First-principles data

Hf2VAl3 (R-3m) by DFT (r2SCAN) => shear modulus 104 GPa, Young's modulus 245 GPa, Poisson ratio 0.18, density 7.80 g/cm³, hydrostatic bulk modulus 128 GPa, universal anisotropy index 0.06
scandium sesquiselenide (Sc2Se3) (C2/m, monoclinic) by DFT (r2SCAN) => shear modulus 36.5 GPa, Young's modulus 88.8 GPa, Poisson ratio 0.22, density 4.49 g/cm³, hydrostatic bulk modulus 52.2 GPa, universal anisotropy index 0.10; vs experiment: Sc2Se3 (Sc2S3 type, orthorhombic, Fddd): density = 4.55 g/cm³ (298 K)
Co2 O24 P6 Ti3 W1 (R3, rhombohedral) by r2SCAN+U => shear modulus 54.3 GPa, Young's modulus 144 GPa, Poisson ratio 0.32, density 3.79 g/cm³, hydrostatic bulk modulus 134 GPa, universal anisotropy index 0.13
Hf2AgGa3 (Cm) by DFT (r2SCAN) => shear modulus 51.7 GPa, Young's modulus 136 GPa, Poisson ratio 0.32, density 10.7 g/cm³, hydrostatic bulk modulus 124 GPa, universal anisotropy index 2.2
As4 La2 Pd1 Rh3 (P-4m2, tetragonal) by DFT (r2SCAN) => shear modulus 44.6 GPa, Young's modulus 120 GPa, Poisson ratio 0.35, density 8.73 g/cm³, hydrostatic bulk modulus 134 GPa, universal anisotropy index 0.56
Hf1 O5 Y2 (Pnma, orthorhombic) by DFT (r2SCAN) => shear modulus 66.4 GPa, Young's modulus 170 GPa, Poisson ratio 0.28, density 6.39 g/cm³, hydrostatic bulk modulus 130 GPa, universal anisotropy index 0.32
Mo2 O12 Y5 (Pmn2_1, orthorhombic) by r2SCAN+U => shear modulus 71.3 GPa, Young's modulus 186 GPa, Poisson ratio 0.31, density 5.47 g/cm³, hydrostatic bulk modulus 160 GPa, universal anisotropy index 0.15
Sr2Cu6P5 (I4/mmm) by DFT (r2SCAN) => shear modulus 56.5 GPa, Young's modulus 142 GPa, Poisson ratio 0.26, density 5.75 g/cm³, hydrostatic bulk modulus 99.1 GPa, universal anisotropy index 0.20
Ir3 Pt3 Zr2 (Pmmm, orthorhombic) by DFT (r2SCAN) => shear modulus 146 GPa, Young's modulus 371 GPa, Poisson ratio 0.27, density 17.7 g/cm³, hydrostatic bulk modulus 267 GPa, universal anisotropy index 0.23
Sc4 Sn1 Te4 (C2/m, monoclinic) by r2SCAN+rVV10 => shear modulus 31.3 GPa, Young's modulus 77.1 GPa, Poisson ratio 0.23, density 5.37 g/cm³, hydrostatic bulk modulus 47.7 GPa, universal anisotropy index 0.50
Cr1 Ga1 Mo2 (Ama2, orthorhombic) by DFT (r2SCAN) => shear modulus 115 GPa, Young's modulus 287 GPa, Poisson ratio 0.25, density 9.09 g/cm³, hydrostatic bulk modulus 189 GPa, universal anisotropy index 0.14
yttrium oxytungstate (Y2WO6) (P4_2/mnm, tetragonal) by DFT (r2SCAN) => shear modulus 72.6 GPa, Young's modulus 191 GPa, Poisson ratio 0.32, density 6.24 g/cm³, hydrostatic bulk modulus 174 GPa, universal anisotropy index 1.8; vs experiment: Y2WO6 (P21/m): density = 6630 kg/m³